formula & space group & case & method & remark & result \\
\hline
As2 Si1 Sr1(110) & I-42d & film 7.5 angstroms in thickness & HSE06 hybrid DFT & - & calculated direct gap Eg,dir 2.002 eV \\
HfZrVS6 & R3 & - & r2SCAN+D3(BJ) & - & magnetic moment per atom 0.11 Bohr magnetons per atom \\
Cd3 Se2 Te1 & Imm2 & - & DFT (PBEsol) & - & calculated direct gap Eg,dir 0.387 eV \\
TiIr3 & P63/mmc & Mo substituting for Ti, 1 in 6 & DFT (PBEsol) & - & substitution energy 0.78 eV \\
Ga4 Nb1 O16 P2 V1 & I-4 & - & HSE06 hybrid DFT & - & theoretical density 2.825 g/cm³; mean NN distance 1.667 Å; a-axis lattice constant 7.433 Å; c lattice constant 15.76 Å; mean nearest-neighbour (NN) distance of vanadium for a coordination number of 4 1.691 Å; mean nearest-neighbour (NN) distance of niobium for a coordination number of 4 1.822 Å \\
ordered Sn0.0625Ge0.125Si0.8125 & P-42m & neutral Ge vacancy defect (Vac_Ge) (site 2 of 2), cell size N_atoms = 32 & DFT-LDA & - & calculated energy of the lowest unoccupied state relative to the highest occupied state 0.000 eV \\
PdNb2Se3S3 & Cm & - & optB88-vdW & doubtful: it includes the strain energy of another functional's geometry & E_f -0.85 eV/atom \\
ordered Ta0.5Nb0.5Ni2Cu & Pmm2 & - & r2SCAN meta-GGA & - & mean density of states in a window of roughly ±0.4 eV centred on EF 0.564 states/eV per atom; energy relative to the composition-weighted average of NbNi2Cu and TaNi2Cu in their Pmmn forms 0.115 meV/atom \\
Al6 Ga1 N3 P4 & R3m & neutral Al vacancy defect (Vac_Al) (site 5 of 6), cell size N_atoms = 42 & HSEsol & doubtful & total spin magnetic moment of the cell 1.012 μB \\
MgZrN2 & I41/amd & (101) surface, 12.0 Å film & DFT-LDA & - & ionization potential 4.54 eV \\
La2Cu3PtGe4 & P-4m2 & - & HSE12s & - & mean density of states in a window of roughly ±0.4 eV centred on EF 0.341 states/eV per atom \\
ordered In0.75Ga0.25P0.25Sb0.75(11-20) & R3m & film 11.1 angstroms in thickness & HSE06 hybrid DFT & - & calculated energy gap 1.17 eV \\
Au8 Cu2 Mn1(110) & C2/m & film 7.7 angstroms in thickness & BEEF-vdW & - & electron work function 5.00 eV \\
Mg4AgIn5 & P4/mmm & (110) surface, 6.8 Å film & HSE06 hybrid DFT & - & calculated energy gap 0.00 eV \\
Br1 C2 Cs1 N2 Pd1 & I4/mmm & - & SevenNet-0 (machine-learned potential) & - & V/N 26.0 A^3/atom \\
Ca1 Pd2 Sn1(10-10) & P63/mmc & film 11.8 angstroms in thickness & DFT (PBEsol) & - & electron work function 3.54 eV \\